DFT results

Calculations on the point defect Y_{Zr} in Zr2ON2 [C2/m, #12] with r2SCAN, against HSE06's band edges yield an EA − EV of 0.15 eV and an energy separation between the deepest defect level and the nearest band edge of 0.15 eV.
With r2SCAN, against HSE06's band edges, we obtain for the point defect Li_{Cd} in CdZn3Se4 [P-43m, #215] an EA − EV of 0.16 eV and an energy separation between the deepest defect level and the nearest band edge of 0.16 eV.